Computed values

Calculations on the reaction [CHO2]* + HfCl4 → Cl* + [CHO2]HfCl3 at a full inhibitor layer of HCOOH (bound by HCOOH + OH* → CHO2* + H2O; 4.1 per nm²), less one molecule per cell, on amorphous SiO2 with 4.1 OH per nm² (1.45 nm² cell, gas at 10 Pa) with transition-state theory on optB88-vdW//r2SCAN+rVV10 (remark: not checked against measurements; an unconfirmed saddle; one patch of a glass that a learned potential made; the slab has a lower form; with estimated vibrations) yield a log10 of the rate constant of the reaction from the adsorbed state in s⁻¹ (250 °C) of 6.4.